DFT results

Co1 Fe1 N2 (No. 160) / DFT-r2SCAN / logarithmic volume derivative of the magnetic moment 2.08 / inverse volume compressibility 135 GPa
C1 N1 Zr4 (No. 74) / DFT-r2SCAN / logarithmic volume derivative of the magnetic moment -4.75 / inverse volume compressibility 137 GPa
Ga4 Mn5 Zn1 (No. 123) / DFT-r2SCAN / logarithmic volume derivative of the magnetic moment 0.87 / inverse volume compressibility 90.9 GPa
CrFe2Pt (P4/mmm) / DFT-r2SCAN / logarithmic volume derivative of the magnetic moment 0.76 / inverse volume compressibility 175 GPa
Co1 Zn1 Zr4 (No. 124) / DFT-r2SCAN / logarithmic volume derivative of the magnetic moment 1.51 / inverse volume compressibility 105 GPa
Sc3 Ti1 (No. 44) / DFT-r2SCAN / logarithmic volume derivative of the magnetic moment 1.05 / inverse volume compressibility 62.3 GPa
MgNi7 (Fm-3m) / DFT-r2SCAN / logarithmic volume derivative of the magnetic moment 1.16 / inverse volume compressibility 181 GPa
MgCrON (P4/mmm) / DFT-r2SCAN / logarithmic volume derivative of the magnetic moment 0.48 / inverse volume compressibility 200 GPa